LaAgPb2 (space group P4/nmm) by DFT (r2SCAN) -> energy of formation -0.44 eV per atom
Zn2AlPS2 (space group P3m1, #156) by r2SCAN+rVV10 -> density 3.55 g/cm³, cohesive energy 3.69 eV/atom
K3GeClF6 (space group P4/mbm) by DFT (r2SCAN) -> net moment 0.00 μB per atom
calcium palladium germanide (CaPd2Ge2) (space group I4/mmm, #139) by DFT (PBEsol) -> density 7.18 g/cm³, states at Fermi level 0.52 per eV per atom
sodium platinum phosphide (Na2PtP) (space group Cmcm, #63) by r2SCAN+rVV10 -> energy above competing phases 19 meV/atom, states at Fermi level 0.59 per eV per atom
PdAsS (space group Pmn21, #31), wavelength: 517, thickness: 200 by DFT (r2SCAN) -> chroma C* 5, share of sunlight that a flat surface absorbs 51 %, transmittance of daylight through a film 200 nm thick 0.0 %, width of the hyperbolic range of photon energy 0.00 eV, contrast of the reflectance between polarisations at 517 nm 10 points
Ba2GeBr6 (space group P31m, #157) by r2SCAN+rVV10 -> static permittivity 10.2
AcBiSb2O8 (space group C2, #5) by DFT (r2SCAN) -> density 7.84 g/cm³, energy above competing phases 60 meV/atom
barium silver arsenide (BaAg2As2) (space group I4/mmm, #139) by DFT (r2SCAN) -> highest vibration at Γ, without the longitudinal shift 181 cm⁻¹, lowest optical vibration -36 cm⁻¹
YPtIn2 (space group Cmcm) by r2SCAN, for the best-conducting or the mean polarisation -> energy of the lowest plasmon for the best-conducting or the mean polarisation 12.64 eV
BaRh3Ga2 (space group P6/mmm) by linear response in PBEsol -> electron-phonon coupling λ 0.43
YSnSbO6 (space group P321, #150) by hybrid DFT (HSE06) -> calculated least direct gap 4.43 eV, calculated band gap with spin-orbit coupling 4.41 eV, density 6.19 g/cm³, energy above competing phases 30 meV/atom
In2Sn17 (space group P1) by DFT (r2SCAN) -> energy above competing phases 64 meV/atom, cohesive energy 3.11 eV/atom
cesium potassium hafnium chloride (CsKHfCl6) (space group P21/m, #11) by DFT (r2SCAN) -> highest vibration at Γ, without the longitudinal shift 335 cm⁻¹, strongest Raman line between 120 and 400 cm⁻¹ 335 cm⁻¹, scattering efficiency of the strongest Raman line between 120 and 400 cm⁻¹ 96.0 10⁻⁹ per cm and steradian, scattering efficiency of all the Raman lines between 120 and 400 cm⁻¹, longitudinal ones aside 304.7 10⁻⁹ per cm and steradian, share of the strongest Raman line between 120 and 400 cm⁻¹ in the spectrum's area 29 %
palladium copper hydride (PdCuH2) (space group P-4m2, #115) by DFT (r2SCAN) -> density 8.31 g/cm³, cohesive energy 3.15 eV/atom, states at Fermi level 0.245 per eV per atom
potassium tantalum molybdenum oxide (KTaMoO6) (space group Cmm2, #35) by an independent-particle absorption spectrum (r2SCAN, shifted to G0W0's gap) -> birefringence at 285 nm 0.156, refractive index at 285 nm 2.93, calculated height of the onset of absorption above the band gap 0.74 eV
zircon thorium germanate by DFT (r2SCAN) -> highest vibration at Γ, without the longitudinal shift 827 cm⁻¹, scattering efficiency of the strongest Raman line between 700 and 1400 cm⁻¹ 115.7 10⁻⁹ per cm and steradian, scattering efficiency of all the Raman lines between 700 and 1400 cm⁻¹, longitudinal ones aside 242.4 10⁻⁹ per cm and steradian, share of the strongest Raman line between 700 and 1400 cm⁻¹ in the spectrum's area 27 %
Sm2Hf2O7 (space group Fd-3m) by DFT (r2SCAN) -> static permittivity 32.0
Be2SiC2 (space group P42/nmc, #137) by DFT (r2SCAN) -> density 2.84 g/cm³, energy above competing phases 187 meV/atom, cohesive energy 5.61 eV/atom
rhenium iridium silicide (ReIrSi2) (space group P21, #4) by a learned potential, Reuss's bound at 300 K, on a structure that the potential relaxed and DFT didn't -> Reuss bulk modulus at 300 K by a learned potential 212.3 GPa
cubic cesium tin bromide (space group Pm-3m, #221) by r2SCAN with spin-orbit coupling -> spin splitting at the conduction edge in r2SCAN 0.000 meV, spin splitting at the valence edge in r2SCAN 0.000 meV, Rashba coefficient of the conduction edge in r2SCAN 0.00 eV Å, Rashba coefficient of the valence edge in r2SCAN 0.00 eV Å, valley splitting of the valence edge in r2SCAN 0.000 meV
thallium lead zirconium sulfide (Tl2PbZr2S4) (space group P-3m1, #164) by r2SCAN+rVV10 -> calculated band gap 0.00 eV
sodium silver antimonide (Na2AgSb) (space group R3m, #160) by r2SCAN+rVV10 -> net moment 0.00 μB per atom
Cs2HgS (space group R3m) by r2SCAN+rVV10 -> volume 46.5 Å³ per atom